Simulation summary

Compound, Symmetry, Theory, Result
LaPt5Si3, Cmcm, r²SCAN, mean Bader basin volume (La) 21.7 Å³; mean Bader basin volume (Pt) 20.8 Å³; mean Bader basin volume (Si) 10.2 Å³
Sr2YFe2AlO7, Ima2, r²SCAN+U, mean Bader basin volume (Sr) 16.7 Å³; mean Bader basin volume (Y) 12.6 Å³; mean Bader basin volume (Fe) 10.6 Å³; mean Bader basin volume (Al) 3.6 Å³; mean Bader basin volume (O) 14.8 Å³
C11H14N4O9Zn, P-1, r²SCAN+rVV10, mean Bader basin volume (Zn) 10.4 Å³; mean Bader basin volume (C) 8.1 Å³; mean Bader basin volume (O) 17.1 Å³; mean Bader basin volume (N) 14.9 Å³; mean Bader basin volume (H) 3.1 Å³
Ca3Au5, P-62m, r²SCAN, mean Bader basin volume (Ca) 13.4 Å³; mean Bader basin volume (Au) 28.4 Å³
Rb4MoF10, Cm, r²SCAN, mean Bader basin volume (Rb) 26.8 Å³; mean Bader basin volume (Mo) 7.5 Å³; mean Bader basin volume (F) 15.7 Å³
Sr2CaPd4Sn3, P-4m2, r²SCAN, mean Bader basin volume (Sr) 20.3 Å³; mean Bader basin volume (Ca) 14.1 Å³; mean Bader basin volume (Pd) 26.5 Å³; mean Bader basin volume (Sn) 26.6 Å³
AgW(PO4)2, C2/m, r²SCAN+U, mean Bader basin volume (Ag) 24.0 Å³; mean Bader basin volume (W) 9.5 Å³; mean Bader basin volume (P) 2.9 Å³; mean Bader basin volume (O) 15.5 Å³
C10H8BrS8, C2/c, r²SCAN+rVV10, mean Bader basin volume (C) 9.6 Å³; mean Bader basin volume (H) 6.2 Å³; mean Bader basin volume (S) 22.4 Å³; mean Bader basin volume (Br) 42.8 Å³
GdYCr2O8, I-4m2, r²SCAN+U, mean Bader basin volume (Gd) 13.8 Å³; mean Bader basin volume (Y) 12.0 Å³; mean Bader basin volume (Cr) 7.6 Å³; mean Bader basin volume (O) 14.9 Å³
Ca2IrGa3, P63/mmc, r²SCAN, mean Bader basin volume (Ca) 13.5 Å³; mean Bader basin volume (Ir) 26.8 Å³; mean Bader basin volume (Ga) 19.8 Å³
chalcopyrite LiAlTe2, -, r²SCAN+rVV10, mean Bader basin volume (Li) 4.0 Å³; mean Bader basin volume (Al) 8.3 Å³; mean Bader basin volume (Te) 53.1 Å³
Sr2CaMg3Sn4, P-4m2, r²SCAN, mean Bader basin volume (Sr) 23.2 Å³; mean Bader basin volume (Ca) 15.4 Å³; mean Bader basin volume (Mg) 9.0 Å³; mean Bader basin volume (Sn) 51.9 Å³
Au3In2Si, Cmcm, r²SCAN, mean Bader basin volume (Au) 22.9 Å³; mean Bader basin volume (In) 19.8 Å³; mean Bader basin volume (Si) 14.3 Å³
Pd3Au2, P21/m, r²SCAN, mean Bader basin volume (Pd) 15.2 Å³; mean Bader basin volume (Au) 17.3 Å³
wurtzite ZnS, P63mc, r²SCAN, mean Bader basin volume (Zn) 13.1 Å³; mean Bader basin volume (S) 26.1 Å³
(NH4)2HPO3·H2O, P21/c, r²SCAN+rVV10, mean Bader basin volume (N) 17.3 Å³; mean Bader basin volume (H) 3.2 Å³; mean Bader basin volume (P) 3.8 Å³; mean Bader basin volume (O) 19.1 Å³